Computed values

| Crystal | Space group | System | Functional | Remark | Compression modulus [GPa] |
|---|---|---|---|---|---|
| CoV$_{2}$ | P$\bar{3}$m1 | - | PET-OMat-S (machine-learned potential) | - | 177 |
| PbGe$_{3}$ | I$\bar{4}$2d | - | PET-OMat-S (machine-learned potential) | - | 47 |
| Ir$_{2}$Ta | Fd$\bar{3}$m | - | MACE-MPA-0 (machine-learned potential) | - | 333 |
| NiTaMo4 | Cmmm | - | EAM (force field) | - | 212 |
| Mg$_{2}$Sn$_{3}$SeTe$_{4}$ | R3m | - | PET-MAD-S 1.6 (machine-learned potential) | - | 43 |
| In$_{5}$C$_{3}$N | P6$_{3}$mc | - | r2SCAN | - | 112 |
| WCu7 | Fm-3m | on the lattice of WRh7 | r2SCAN | doubtful: the run may have ended in a false, metastable or unconverged electronic or spin state | 125 |
| Ba2SrFeO6 | Fm-3m | - | PBEsol | - | 113 |
| SnCuAu$_{2}$Te$_{4}$ | I$\bar{4}$2m | - | r2SCAN | - | 55 |
| Au$_{3}$Ba$_{6}$Sb$_{2}$As | C2/c | - | PET-OMat-S (machine-learned potential) | - | 31 |
| Pd$_{3}$Si | Pm$\bar{3}$m | - | MACE-MPA-0 (machine-learned potential) | - | 185 |
| TiInTe$_{2}$ | P4/mmm | - | SevenNet-0 (machine-learned potential) | - | 51 |
| Zr$_{8}$Ti | P6/mmm | - | PBEsol | - | 103 |
| FeLa$_{2}$BaO$_{6}$ | R$\bar{3}$ | - | MACE-MPA-0 (machine-learned potential) | - | 58 |
| Ir$_{2}$Mo$_{5}$Ti | P$\bar{4}$m2 | - | MACE-MPA-0 (machine-learned potential) | - | 237 |
| BaSiF | R$\bar{3}$m | - | PET-MAD-S 1.6 (machine-learned potential) | - | 54 |
| Sc$_{6}$Te$_{2}$S | C2/m | - | PET-OMat-S (machine-learned potential) | - | 73 |
| HfCu$_{2}$MgTe$_{4}$ | I$\bar{4}$2m | - | WC | - | 54 |
| Mo3AlC2 | P63/mmc | - | r2SCAN | - | 226 |
| HfNa$_{2}$F$_{6}$ | Immm | - | r2SCAN | - | 61 |
| Ga$_{2}$Hf$_{5}$N$_{3}$ | R$\bar{3}$m | - | PET-MAD-S 1.6 (machine-learned potential) | - | 168 |
| ZrMgAg$_{2}$SeS$_{3}$ | Pm | - | PBEsol | - | 45 |
| PbCoIrO$_{6}$ | P$\bar{3}$1m | - | MACE-MPA-0 (machine-learned potential) | - | 59 |
| Pb$_{3}$Sc$_{2}$Ge | Pm | - | PET-OMat-S (machine-learned potential) | - | 55 |